Computed values

At the r²SCAN level, the (0001) surface of Co3Sn2 (R-3m) shows a surface energy σ of 0.9 J/m^2.
At the r²SCAN level, the (121) surface of ZrFeCo (Imma) shows a surface energy σ of 2.3 J/m^2.
According to r²SCAN, the (2-1-11) surface of Nb10Ge7 (P-31m) has a surface energy σ of 2.0 J/m^2.
At the r2SCAN+rVV10 level, the (110) surface of RbGd2AgS4 (Cmcm) shows a surface energy σ of 0.7 J/m^2.